Simulation summary

| compound | space group | theory | result |
|---|---|---|---|
| pentlandite-type Co8FeS8 | - | DFT (r2SCAN) | magnetic polarization J 0.049 T; spin polarization P at the Fermi energy -30 % |
| tetragonal LaMg4Ge2 | P42/mnm, #136 | DFT (r2SCAN) | V/N 22.3 A^3/atom |
| orthorhombic ordered Na0.5Li0.5ScF4 | Cmmm, #65 | DFT (r2SCAN) | E_above_hull 49 meV per atom; cohesive energy (E_coh) 5.31 eV atom⁻¹; ρ 2.98 g cm⁻³ |
| monoclinic Hg3CrO2F6 | C2/m, #12 | r2SCAN+U+rVV10 | CBM effective mass 33.00 m0 |
| triclinic C15H15ClN4O4 | P-1, #2 | r2SCAN+rVV10 | electron effective mass in a direction tilted 10 degrees from the a axis 13 m0; electron effective mass me* (19° off the b-axis) 26 m0 |
| tetragonal V5Ni4Pt | P4/mmm, #123 | DFT (r2SCAN) | intraband plasma frequency 3.93 eV; Fermi velocity vF (rms) 3.06 ×10⁵ m/s; ρ0 × λ 10.8 ×10⁻¹⁶ Ω m²; lowest Drude plasma frequency 3.77 eV; maximum plasma frequency 4.21 eV; electrical resistivity times electron mean free path (ρ·λ) for transport along the best axis 9.71 ×10⁻¹⁶ Ω m² |
| monoclinic Tl2NpS2Cl2 | C2/m, #12 | r2SCAN+rVV10 | V/N 29.5 A^3/atom |
| SrCo2GaN | Cmcm | DFT (r2SCAN) | mean Sr Bader volume 16.2 Å3; mean Co Bader volume 14.2 Å3; mean Ga Bader volume 16.9 Å3; mean N Bader volume 13.2 Å3 |